Calculated properties

Pb2MnI6 (P-31m) | r2SCAN+U+rVV10 shifted to the HSE06 gap | lowest photon energy with direct absorption coefficient α<sub>dir</sub> ≥ 1 μm⁻¹ 3.56 eV | calculated absorption onset energy minus bandgap 0.32 eV | lowest photon energy with direct absorption coefficient α<sub>dir</sub> ≥ 10 μm⁻¹ 3.76 eV | α<sub>dir</sub>(589 nm) 0.00 per μm | ideal solar cell efficiency for a 0.5 μm thick absorber with direct absorption only 1.1 %
Y2InCl7 (Pnma) | r2SCAN+rVV10 shifted to the HSE06 gap | lowest photon energy with direct absorption coefficient α<sub>dir</sub> ≥ 1 μm⁻¹ 4.95 eV | calculated absorption onset energy minus bandgap 0.25 eV | lowest photon energy with direct absorption coefficient α<sub>dir</sub> ≥ 10 μm⁻¹ 5.16 eV | α<sub>dir</sub>(589 nm) 0.00 per μm | ideal solar cell efficiency for a 0.5 μm thick absorber with direct absorption only 0.0 %